{"formula": "a-InGaZnO4 at a low density of 5.24 g/cm³", "case": "O atom (bonded to 1 Ga and 3 Zn; 2.97 Å from the defect) at interstitial H (charge +1; as a hydroxyl; nearest metals Zn at 2.4 Å, In at 2.6 Å, Zn at 2.6 Å, Zn at 2.8 Å and In at 2.9 Å)", "xc": "r2SCAN", "remark": "such values missed their lab check; a learned potential made the glass; the sign means little, as η is near 1", "¹⁷O NMR quadrupolar coupling parameter C_Q [MHz]": -2.51, "η (EFG)": 0.91}